| Crystal | Space group | Case | Theory | log₁₀ D*_Cu (600 K, perfect crystal, value or upper limit) [log₁₀ of cm²/s] | log₁₀ Cu-ion conductivity (or upper bound) of the defect-free crystal at 600 K from MD with a DFT-corrected potential [S/cm] | Arrhenius barrier E_act for Cu diffusion in the ideal crystal, by MD with a DFT-corrected force field [eV] |
|---|---|---|---|---|---|---|
| TlBi2CuS4 | Cm | element: Cu, temperature: 600, vacancies: 0 | PET-MAD corrected by r²SCAN, by classical dynamics | -5.42 | -1.15 | 0.21 |